Computed values

r2SCAN meta-GGA predicts that an O atom (bonded to 1 Ga and 2 Zn; 3.92 Å from the defect) at interstitial H (charge -1; as H on metal; nearest metals Ga at 1.6 Å, Ga at 2.0 Å, In at 2.6 Å, Zn at 3.5 Å and Zn at 3.5 Å) in amorphous InGaZnO4 quenched at 270 K/ps (remark: such values missed their lab check; a learned potential made the glass; usually not the lowest form at this charge) has a quadrupole coupling C_Q of ¹⁷O of 4.85 MHz and a field-gradient asymmetry η of 0.76.
r²SCAN+rVV10 on rescaled r²SCAN geometries gives the bound P–vacancy pair, with the vacancy on the Ir site, in IrAl intermetallic [Pm-3m] (8 Al and 6 Ir around P, counting Ir vacancy formation relative to pure Ir, P supplied by PH3 with loss of H2) (remark: not checked against measurements; the real crystal is probably full of vacancies, unlike this ideal one) a solution energy (without zero-point energy) of 3.56 eV and a solution energy (with zero-point energy from r2SCAN) of 3.36 eV.
DFT-LDA gives a 0°-aligned PtS2-on-HfS2 heterobilayer shifting laterally from AbC AbC to AbC BcA registry (sites labeled bottom to top, uppercase for anions and lowercase for cations, strained to the same lattice parameter) (remark: not checked against measurements) a peak interlayer shear stress (out of AbC AbC stacking) of 898 MPa.
ωB97M-V//PBE0-D3(BJ) in PySCF gives the gas-phase reaction MoO2F2 → MoOF2 + O (remark: not checked against measurements) a reaction enthalpy at 298 K of 596.6 kJ/mol.
r²SCAN+rVV10 predicts that perovskite CaTiO3 with 2 Ta substituting for Ti and 1 Ca vacancy per 8 formula units (lowest-energy configuration found, zero stress, space group P1, pseudocubic axes with a ≤ b ≤ c) (remark: not checked against measurements; includes local shifts around the defects) has a mean polar displacement of Ti along a of 0.020 Å, a mean polar displacement of Ti along b of 0.017 Å and a mean polar displacement of Ti along c of 0.086 Å.
r²SCAN+rVV10 gives the reaction C6H13S* + H2O → HexSH + OH* at a full inhibitor layer of hexanethiol (bound by HexSH → C6H13S* + ½ H2; 6.1 per nm²) on bare W(110) surface (1.48 nm² surface unit cell) (remark: an unconfirmed saddle; the reference surface relaxed to a lower form; the saddle may be that of another motion) a H-S distance at the transition state (a bond that the reaction forms) of 1.38 Å, a O-H distance at the transition state (a bond that the reaction breaks) of 1.62 Å, a S-W distance at the transition state (a bond that the reaction breaks, shortest of 3) of 2.42 Å, a S-W distance at the transition state (a bond that the reaction breaks, longest of 3) of 3.16 Å and a lower bound on the transition state's imaginary frequency of 69 cm-1.
HSE06 on r²SCAN geometries predicts that an In atom (bonded to 7 O; to 6 O without the defect; 3.97 Å from the defect) at an O vacancy holding two H (charge +2; as one H on metal and a hydroxyl; the missing O was bonded to 3 In; nearest metals In at 2.1 Å, In at 2.1 Å, In at 2.3 Å, In at 3.4 Å and In at 3.6 Å) in amorphous In-Zn oxide (In:Zn = 5:1) (remark: such values missed their lab check, which had only other elements; a learned potential made the glass; includes a lasting rearrangement of the glass) has a quadrupole coupling C_Q of ¹¹⁵In of 121 MHz.
PBE0-D3(BJ)/SMD//B3LYP-D4 gives the aqueous cleavage of the Si-Cl bond of SiH(SiH3)2-Cl (a cluster model of silicon after a halogen's etch) by HF (3 further explicit waters, etchant at 1 mol/L, associative path) (remark: this method missed its lab check; in ωB97M-V/SMD it lies below a neighboring minimum, so is no barrier from that side) a Gibbs energy of the second transition state relative to the separated reactants (Si-Cl breaks and H transfer, 25 °C) of 4.8 kJ/mol.
ωB97X-D3(BJ) gives gaseous HNSi⁻ (doublet, anion of: iminosilylene) (remark: more diffuse functions might bind the anion more; the ion is at best metastable) a N-Si distance of 1.637 Å, a N-H distance of 1.015 Å and a H-N-Si angle of 121 degrees.
r²SCAN with HSE06 band edges gives Be on Si's site in diamond cubic Si [Fd-3m] (remark: may be too deep; only probably shallow) a transition level above valence band (0/-1) of 0.20 eV and a transition level below conduction band (0/-1) of 0.94 eV. When Si (Fd-3m) is measured, the defect level above the valence band is 0.42 eV (for Be, acceptor).
LC-ωPBE-D3(BJ)/SMD//B3LYP-D4 predicts that NH3-assisted hydrolysis of the Ge–Si bond in the SiGe cluster model GeH2(SiH3)-SiH3 in aqueous solution (3 extra explicit H2O, [etchant] = 1 M, direct route, no adduct) (remark: this method missed its lab check; the change with temperature is unreliable; ωB97M-V's barriers for Ge and SiGe are far above those from measured etch rates) has a log10 of the Eyring rate per bond in s⁻¹ (80 °C, 1 mol/L of etchant) of -12.6.
rev-vdW-DF2 gives CH3NC(CH3)(O)NCH3* → Me-amd* + O* on the Rh(111) surface (Me-amd: N,N'-dimethylacetamidinate) (remark: this method missed its lab check) an activation barrier from the adsorbed reactant of 0.49 eV.
detailed balance with unit sticking on rev-vdW-DF2 gives CO adsorbed on Si-terminated tetragonal MoSi2(112) (remark: this method missed its lab check on binding energies) a log10 of the desorption rate constant in s⁻¹ (200 °C) of 8.5, a log10 of the desorption rate constant in s⁻¹ (300 °C) of 9.8 and a log10 of the desorption rate constant in s⁻¹ (400 °C) of 10.6.
HSE06 on r²SCAN+rVV10 geometries gives TiO2 (anatase) ((100)-oriented film under -2% biaxial strain, space group Imma) (remark: not checked against measurements) a theoretical band gap of 3.67 eV.
rev-vdW-DF2 predicts that the reaction H2* → 2 H* on Ru(0001) precovered with 1.9 PhEt per nm² (1.59 nm² cell, PhEt: ethylbenzene) (remark: this method missed its lab check on clean surfaces' barriers; the clean surface's cell may differ in width) has an energy of the transition state less that on the clean surface, both relative to the gas of 0.15 eV.
rev-vdW-DF2 predicts that the (3 1 0) face of CuAl intermetallic [C2/m] (outer planes as cut: Al/Al/Al/Cu at depths of 0.0/0.1/0.2/0.5 Å, axes: 12.1 × 4.1 × 6.9 Å) (remark: not checked against measurements) has a work function of 4.57 eV.
r²SCAN+rVV10//rev-vdW-DF2 predicts that the reaction TiBr4* + Si* → TiBr3* + SiBr* on Si-terminated TiSi(210) (axes b < c < a) (remark: the same calculation in rev-vdW-DF2 missed its lab check) has an activation barrier from the separately adsorbed reactants of 0.52 eV.
harmonic transition-state theory on rev-vdW-DF2 predicts that the dissociation step *Ti(NH2)I3 → *TiI3 + *NH2 on the (100) facet of TiN terminated by both N and Ti (remark: this method missed its lab check on barriers) has a log10 of the forward rate constant in s⁻¹ (200 °C) of -4.0, a log10 of the forward rate constant in s⁻¹ (300 °C) of -0.9, a log10 of the forward rate constant in s⁻¹ (400 °C) of 1.2 and a log10 of the backward rate constant in s⁻¹ (300 °C, per site at unit coverages) of 10.9.
RPBE//rev-vdW-DF2 gives the reaction BC* → B* + C* on Al-terminated γ-TiAl(110) an activation barrier from the adsorbed reactant of 1.34 eV.
vdW-DF2 predicts that ethanoic acid adsorbed on an uncovered copper (111) surface (molecularly adsorbed at 1.14 per nm²) has a shortest bond from adsorbate O to surface Cu of 2.33 Å.
HSE06 hybrid DFT predicts that a selenium-on-oxygen substitution (Se_O) in monoclinic hafnium oxide (on O bonded to 4 Hf at 2.20 Å on average, magnetization 0 μB per cell at charge +6 and 1 μB per cell at charge +5, not the lowest-energy form at charge +6) (remark: it has rearranged away from the named sites; one charge is never the lowest (negative U); an unsure charge correction) has a transition level above valence band (+6/+5) of 0.59 eV and a transition level below conduction band (+6/+5) of 5.13 eV.
r²SCAN+rVV10//rev-vdW-DF2 gives Ir(acac)(CO)2 adsorbed on Ir(111) precovered with 3.7 NH per nm² (1.61 nm² cell, acac: acetylacetonate) (remark: the same calculation in rev-vdW-DF2 missed its lab check on clean surfaces; the layer rearranges into a higher form than its reference, and a lower one may exist; the search may have missed a lower arrangement of the layer) an adsorption energy (negative if bound) of -3.10 eV and a change in adsorption energy from the clean surface (positive if weaker) of 0.46 eV.
scalar-relativistic MP2 gives a pair of neutral Ar and Sc atoms in vacuum (vs. E_cm, classical scattering on the repulsive part of V(r), lowest state found) (remark: not checked against measurements) a momentum-transfer cross section (at 100 eV) of 3.59 Å², a momentum-transfer cross section (at 300 eV) of 2.00 Å², a momentum-transfer cross section (at 1000 eV) of 0.939 Å² and a momentum-transfer cross section (at 3000 eV) of 0.413 Å².
r²SCAN with HSE06 band edges predicts that palladium at a substitutional site (Pd_C) in diamond (carbon) (using elemental reference phases for the atomic chemical potentials) (remark: not converged with the cell's size; not checked against measurements) has a formation energy with Fermi level in mid gap of 12.15 eV and a most stable charge with Fermi level in mid gap of 0.00 e.